CH2C(C)OH* → CHC(C)OH* + H* on Rh(211) | harmonic transition-state theory on r2SCAN+rVV10//rev-vdW-DF2 (remark: the same calculation in rev-vdW-DF2 missed its lab check on barriers; the slab's lower magnetic state isn't used) | log10 k_fwd (s⁻¹) at 200 °C: 11.6 | log10 k_fwd (s⁻¹) at 300 °C: 11.9 | log10 k_fwd (s⁻¹) at 400 °C: 12.1 | log10 of the reverse reaction rate per site in s⁻¹ at unit coverages and 300 °C: 6.4
CH3C(a) → CH3(a) + C(a) on the platinum (111) surface | harmonic transition-state theory on RPBE//rev-vdW-DF2 | log10 k_fwd (s⁻¹) at 200 °C: -7.7 | log10 k_fwd (s⁻¹) at 300 °C: -4.0 | log10 k_fwd (s⁻¹) at 400 °C: -1.4 | log10 of the reverse reaction rate per site in s⁻¹ at unit coverages and 300 °C: 4.0
the reaction SiH4* + F* → SiH3* + HF* on Si-terminated TaSi2(10-12) | harmonic transition-state theory on optB88-vdW//rev-vdW-DF2 (remark: the same calculation in rev-vdW-DF2 missed its lab check on barriers; the surface itself rearranges; the barrier may be far too high, as the path may not begin at the reactant's lowest pose) | log10(kf/s⁻¹) at 200 °C, per site at unit coverages: -3.4 | log10(kf/s⁻¹) at 300 °C, per site at unit coverages: -0.5 | log10(kf/s⁻¹) at 400 °C, per site at unit coverages: 1.5 | log10 of the reverse reaction rate per site in s⁻¹ at unit coverages and 300 °C: 5.6
AlH(N(CH3)2)* → AlH* + N(CH3)2* on Al/Co-terminated CoAl(110) | harmonic transition-state theory on r2SCAN+rVV10//rev-vdW-DF2 (remark: the same calculation in rev-vdW-DF2 missed its lab check on barriers; the slab's lower magnetic state isn't used) | log10 k_fwd (s⁻¹) at 200 °C: -2.8 | log10 k_fwd (s⁻¹) at 300 °C: -0.3 | log10 k_fwd (s⁻¹) at 400 °C: 1.4 | log10 of the reverse reaction rate per site in s⁻¹ at unit coverages and 300 °C: 7.7
the reaction SiO* → O* + Si* on Ru(0001) precovered with 15.7 Si per nm², 1.02 nm² cell | harmonic transition-state theory on r2SCAN+rVV10//rev-vdW-DF2 (remark: the same calculation in rev-vdW-DF2 missed its lab check on clean surfaces' barriers; the layer is metastable; a lower path, on which other bonds change too, may exist; no saddle was found on the path) | log10 k_fwd (s⁻¹) at 200 °C: 4.8 | log10 k_fwd (s⁻¹) at 300 °C: 6.4 | log10 k_fwd (s⁻¹) at 400 °C: 7.6 | log10 of the reverse reaction rate per site in s⁻¹ at unit coverages and 300 °C: 7.1 | log10 γ at 300 °C, γ = reaction probability per gas-surface collision: 0.0
RhH(PF3)* fragmentation step giving RhH* + PF3* on a RhAl(110) slab with an Al/Rh mixed termination | harmonic transition-state theory on RPBE//rev-vdW-DF2 (remark: the barrier may be too low, as DFT didn't follow the whole path; an earlier saddle may be higher) | log10 k_fwd (s⁻¹) at 200 °C: 2.4 | log10 k_fwd (s⁻¹) at 300 °C: 4.2 | log10 k_fwd (s⁻¹) at 400 °C: 5.4 | log10 of the reverse reaction rate per site in s⁻¹ at unit coverages and 300 °C: 6.4
hydrogen loss from adsorbed SiH3F (SiH3F* → SiH2F* + H*) on the Mo/Si-terminated (110) slab of tetragonal MoSi2 | harmonic transition-state theory on r2SCAN+rVV10//rev-vdW-DF2 (remark: the same calculation in rev-vdW-DF2 missed its lab check on barriers; it probably has a faster way to split) | log10 k_fwd (s⁻¹) at 200 °C: 12.5 | log10 k_fwd (s⁻¹) at 300 °C: 12.7 | log10 k_fwd (s⁻¹) at 400 °C: 12.7 | log10 of the reverse reaction rate per site in s⁻¹ at unit coverages and 300 °C: 13.0 | log10 γ at 300 °C, γ = reaction probability per gas-surface collision: 0.0
reaction Cu(hfac)* → Cu(CF3C(O)CC(CF3)O)* + H* on Cu(111), hfac: hexafluoroacetylacetonate | harmonic transition-state theory on rev-vdW-DF2 (remark: this method missed its lab check on barriers) | log10 k_fwd (s⁻¹) at 200 °C: -10.9 | log10 k_fwd (s⁻¹) at 300 °C: -6.7 | log10 k_fwd (s⁻¹) at 400 °C: -3.6 | log10 of the reverse reaction rate per site in s⁻¹ at unit coverages and 300 °C: -0.3
elementary step CHNH* → CNH* + H* over the silicon-terminated (021) facet of C49-phase TiSi2 (axis convention a < c < b) | harmonic transition-state theory on RPBE//rev-vdW-DF2 | log10 k_fwd (s⁻¹) at 200 °C: 4.9 | log10 k_fwd (s⁻¹) at 300 °C: 6.2 | log10 k_fwd (s⁻¹) at 400 °C: 7.2 | log10 of the reverse reaction rate per site in s⁻¹ at unit coverages and 300 °C: 9.4
reaction Al(N(CH3)2)* + H* → Al* + HN(CH3)2* on Al-terminated Al3Ti(110) | harmonic transition-state theory on r2SCAN+rVV10//rev-vdW-DF2 (remark: the same calculation in rev-vdW-DF2 missed its lab check on barriers; the saddle is only one stage's, and another may be higher; a lower minimum lies just before the saddle; DFT didn't follow the whole path) | log10(kf/s⁻¹) at 200 °C, per site at unit coverages: 0.9 | log10(kf/s⁻¹) at 300 °C, per site at unit coverages: 3.2 | log10(kf/s⁻¹) at 400 °C, per site at unit coverages: 4.9
the reaction CH3OH* → CH2OH* + H* on W(110) | harmonic transition-state theory on RPBE//rev-vdW-DF2 | log10 k_fwd (s⁻¹) at 200 °C: 3.8 | log10 k_fwd (s⁻¹) at 300 °C: 5.2 | log10 k_fwd (s⁻¹) at 400 °C: 6.2 | log10 of the reverse reaction rate per site in s⁻¹ at unit coverages and 300 °C: 1.9 | log10 γ at 300 °C, γ = reaction probability per gas-surface collision: -8.6
reaction Pt(CH3)3(Cp)* + H* → Pt(CH3)3* + CpH* on Si-terminated PtSi(011) (axes b < a < c) | harmonic transition-state theory on RPBE//rev-vdW-DF2 (remark: the path may rise further; a much lower path may exist; only an estimate, as no saddle converged) | log10(kf/s⁻¹) at 200 °C, per site at unit coverages: -2.1 | log10(kf/s⁻¹) at 300 °C, per site at unit coverages: 0.3 | log10(kf/s⁻¹) at 400 °C, per site at unit coverages: 2.0 | log10 of the reverse reaction rate per site in s⁻¹ at unit coverages and 300 °C: -14.3
BH2Cl* → BHCl* + H* on Co(0001) | harmonic transition-state theory on r2SCAN+rVV10//rev-vdW-DF2 (remark: the same calculation in rev-vdW-DF2 missed its lab check on barriers) | log10 k_fwd (s⁻¹) at 200 °C: 10.9 | log10 k_fwd (s⁻¹) at 300 °C: 11.5 | log10 k_fwd (s⁻¹) at 400 °C: 11.8 | log10 of the reverse reaction rate per site in s⁻¹ at unit coverages and 300 °C: 11.0 | log10 γ at 300 °C, γ = reaction probability per gas-surface collision: 0.0
reaction Al(Cp)* → Al* + (Cp)* on Al-terminated Al3Ta(110) | harmonic transition-state theory on rev-vdW-DF2 (remark: this method missed its lab check on barriers) | log10 k_fwd (s⁻¹) at 200 °C: 9.1 | log10 k_fwd (s⁻¹) at 300 °C: 9.8 | log10 k_fwd (s⁻¹) at 400 °C: 10.3 | log10 of the reverse reaction rate per site in s⁻¹ at unit coverages and 300 °C: 8.2 | log10 γ at 300 °C, γ = reaction probability per gas-surface collision: 0.0
MoHOF3* → MoOF3* + H* on Mo(110) | harmonic transition-state theory on r2SCAN+rVV10//rev-vdW-DF2 (remark: the same calculation in rev-vdW-DF2 missed its lab check on barriers) | log10 k_fwd (s⁻¹) at 200 °C: 11.5 | log10 k_fwd (s⁻¹) at 300 °C: 11.8 | log10 k_fwd (s⁻¹) at 400 °C: 12.1 | log10 of the reverse reaction rate per site in s⁻¹ at unit coverages and 300 °C: 5.5
reaction SiN(CH3)2* + H* → HN(CH3)2* + Si* on Si-terminated CoSi2(111) | harmonic transition-state theory on r2SCAN+rVV10//rev-vdW-DF2 (remark: the same calculation in rev-vdW-DF2 missed its lab check on barriers) | log10(kf/s⁻¹) at 200 °C, per site at unit coverages: -0.4 | log10(kf/s⁻¹) at 300 °C, per site at unit coverages: 2.1 | log10(kf/s⁻¹) at 400 °C, per site at unit coverages: 3.8 | log10 of the reverse reaction rate per site in s⁻¹ at unit coverages and 300 °C: 6.2